LuH2 in I4/mmm, neutral Lu vacancy, under -2% of biaxial strain in the (001) plane, 24-atom cell, H-rich; PET-MAD-S 1.6 (machine-learned potential) (remark: doubtful); formation energy E_f: -0.12 eV
HfZr2N3 in Immm, O on the N site (O_N) (site 1 of 2), doped with 16.7% oxygen; optB88-vdW; average DOS within approximately ±0.4 eV of the Fermi level: 0.347 states/eV per atom
ordered Sn0.5Ge0.5O2(100) slab in Cmmm, 9.7 Å thin film; RPBE (remark: doubtful: it includes the strain energy of another functional's geometry); E_surf: 0.90 J/m²
ordered AlP0.4As0.6 in Imm2; PET-OMat-S (machine-learned potential); volume: 22.4 Å³/atom
SiS2 in P21/c; PBEsol+D3; theoretical minimum direct energy gap: 2.990 eV
Pt4Al3Ge in R3; PW91 (remark: doubtful: it includes the strain energy of another functional's geometry); ΔH_f: -0.81 eV per atom
ordered Ta0.5Nb0.5As0.5P0.5(010) slab in Imm2, 6.8 Å thin film; PET-OMat-S (machine-learned potential); E_surf: 2.32 J/m²
MoPt, (001)-oriented slab, ~10 Å slab cut parallel to {10-10} of the hexagonal parent structure, with Ir occupying the outermost Pt sites; DFT-LDA; avg. NN distance r_NN: 2.641 Å; thickness between the outermost atoms: 7.735 Å
YRu3B2 in P6/mmm; r²SCAN; average DOS within approximately ±0.4 eV of the Fermi level: 0.614 states/eV per atom
K4ZnP2(11-20) slab in R-3m, 5.7 Å thin film; GGA-PBE; EA: 1.56 eV
AuAl, (100)-oriented slab, t ≈ 13 Å, outermost Al atoms replaced with Sn; r²SCAN; vacuum work function: 4.45 eV
SrCo2As2 in I4/mmm, (101) surface, 11.3 Å film; RPBE; vacuum work function: 4.11 eV
Al3PN2 in Cmc21, (110) surface, 15.1 Å film; PBE+D3(BJ); theoretical energy gap: 2.36 eV
TiTaSi4 in Amm2, Ge on the Si site (Ge_Si) (site 4 of 4), doped with 12.5% germanium; r²SCAN; average DOS within approximately ±0.4 eV of the Fermi level: 0.406 states/eV per atom
W3NbSe2Te6 in Pm; r²SCAN+rVV10; average DOS within approximately ±0.4 eV of the Fermi level: 0.280 states/eV per atom
Sc4MgZnS8 in F-43m; GGA-PBEsol (remark: doubtful); static k value: 16.5